DFT results

Hf2 Ni1 Pt1 Sn2 in R3m, +1.5% (0001) biaxial strain, out-of-plane dimension fixed
functional: DFT-PBEsol
E(ε) − E(0): 8.955 meV atom⁻¹
⟨σ<sub>∥</sub>⟩ (tension positive): 4.803 GPa

Mo1 S2 Se2 W1 in Pm, biaxial ε<sub>∥</sub> = -0.5%, (001) plane
functional: GFN1-xTB (tight binding)
conduction-band effective mass: 0.79 m_0